DFT results

LAK with a full core hole on r2SCAN geometries run on amorphous In-Ga oxide (In:Ga = 2:1), O atom (of a hydroxyl; neighbours Ga at 1.95 Å (which has 5 O), Ga at 2.03 Å (6 O), In at 2.32 Å (5 O); H at 0.994 Å; 0.99 Å from the defect) at interstitial H (charge +1; as a hydroxyl; nearest metals Ga at 2.5 Å, Ga at 2.6 Å, Ga at 2.6 Å, In at 2.8 Å and In at 2.9 Å), 1 eV broadening, energy scale calibrated to ZnO's measured peak (remark: such values missed their lab check; a learned potential made the glass) finished: onset of the O K-edge absorption (where the cross-section reaches 0.25 Mb) = 534.48 eV, centroid of the O K-edge absorption (over 528 to 548 eV) = 539.93 eV, peak energy of the O K-edge absorption (1st of 3 peaks) = 536.4 eV, peak energy of the O K-edge absorption (2nd of 3 peaks) = 540.1 eV, peak energy of the O K-edge absorption (3rd of 3 peaks) = 541.8 eV
r2SCAN with a full core hole run on InGaZnO4 (amorphous, quench rate = 3 K/ps), O atom (neighbours Ga at 1.86 Å (which has 4 O), Ga at 1.89 Å (4 O), In at 2.17 Å (4 O); 2.4 Å from the defect) at an O vacancy (charge 0; the missing O was bonded to 2 In and 1 Ga; nearest metals In at 1.4 Å, In at 2.3 Å, Ga at 2.4 Å, In at 3.1 Å and Zn at 3.2 Å), 1 eV broadening, energy scale calibrated to ZnO's measured peak (remark: such values missed their lab check; a learned potential made the glass) finished: onset of the O K-edge absorption (where the cross-section reaches 0.25 Mb) = 531.90 eV, centroid of the O K-edge absorption (over 528 to 548 eV) = 538.71 eV, peak energy of the O K-edge absorption (1st of 3 peaks) = 535.8 eV, peak energy of the O K-edge absorption (2nd of 3 peaks) = 538.6 eV, peak energy of the O K-edge absorption (3rd of 3 peaks) = 546.4 eV
LAK with a full core hole on r2SCAN geometries run on amorphous oxide with a metal composition of In:Ga:Zn = 2:1:1, O atom (neighbours Ga at 1.93 Å (which has 5 O), Zn at 1.98 Å (4 O), In at 2.25 Å (5 O), In at 2.37 Å (5 O); 2.55 Å from the defect) at an O vacancy (charge 0; the missing O was bonded to 1 In, 1 Ga and 1 Zn; nearest metals Ga at 1.4 Å, In at 1.8 Å, Zn at 2.0 Å, In at 3.6 Å and In at 3.8 Å), 1 eV broadening, energy scale calibrated to ZnO's measured peak (remark: such values missed their lab check; a learned potential made the glass) finished: onset of the O K-edge absorption (where the cross-section reaches 0.25 Mb) = 531.48 eV, centroid of the O K-edge absorption (over 528 to 548 eV) = 538.53 eV, peak energy of the O K-edge absorption (1st of 4 peaks) = 533.5 eV, peak energy of the O K-edge absorption (2nd of 4 peaks) = 536.7 eV, peak energy of the O K-edge absorption (3rd of 4 peaks) = 540.5 eV, peak energy of the O K-edge absorption (4th of 4 peaks) = 543.5 eV
LAK with a full core hole on r2SCAN geometries run on amorphous oxide with a metal composition of In:Ga:Zn = 1:4:1, O atom (neighbours Ga at 1.82 Å (which has 4 O), Ga at 1.88 Å (5 O), Zn at 2.06 Å (5 O)), defect-free, quenched sample 8, 1 eV broadening, energy scale calibrated to ZnO's measured peak (remark: such values missed their lab check; a learned potential made the glass) finished: onset of the O K-edge absorption (where the cross-section reaches 0.25 Mb) = 532.21 eV, centroid of the O K-edge absorption (over 528 to 548 eV) = 538.78 eV, peak energy of the O K-edge absorption (1st of 2 peaks) = 535.0 eV, peak energy of the O K-edge absorption (2nd of 2 peaks) = 538.1 eV